Simulation summary

Calculations on CaCoGe in C2/m (6 GPa) with HSE06 yield a D(E) averaged from about 0.2 eV below to about 0.2 eV above EF of 0.066 states/eV per atom, a Hill shear modulus of 43.91 GPa, a polycrystalline Young's modulus (Hill) of 109.7 GPa, an enthalpy relative to the P4/nmm phase of 122.9 meV per atom, a νH of 0.248 and a longitudinal wave speed cL in a polycrystal of 4.989 km s⁻¹.
Calculations on CuSnBi in R-3m (3 GPa) with HLE17 (remark: doubtful) yield a D(E) averaged from about 0.2 eV below to about 0.2 eV above EF of 0.368 states/eV per atom.
Calculations on IrCuZnGa in I-4m2 ((001) biaxial strain, ε = -1.2%) with LDA yield a D(E) averaged from about 0.2 eV below to about 0.2 eV above EF of 0.314 states/eV per atom and a mean carrier speed at the Fermi energy of 6.994 10⁵ m/s.
With LDA, we obtain for NbAg3 in P4/nmm a D(E) averaged from about 0.2 eV below to about 0.2 eV above EF of 0.426 states/eV per atom.
With PBEsol, we obtain for Nb5Ni3 in P4/mmm a D(E) averaged from about 0.2 eV below to about 0.2 eV above EF of 0.836 states/eV per atom.
Calculations on VRu3 in Pm-3m with MVS yield a D(E) averaged from about 0.2 eV below to about 0.2 eV above EF of 1.103 states/eV per atom and a mean carrier speed at the Fermi energy of 4.705 10⁵ m/s.
With r2SCAN-L, we obtain for Cu2Ni3Sn2 in Cm a D(E) averaged from about 0.2 eV below to about 0.2 eV above EF of 0.635 states/eV per atom.
With OFR2, we obtain for WAu3 in Pmmn (under uniaxial strain of +0.75% in the [010] direction) a D(E) averaged from about 0.2 eV below to about 0.2 eV above EF of 1.071 states/eV per atom, a strain energy of 0.300 meV per atom and a stress along the uniaxial loading direction (positive for tension) of 0.857 GPa.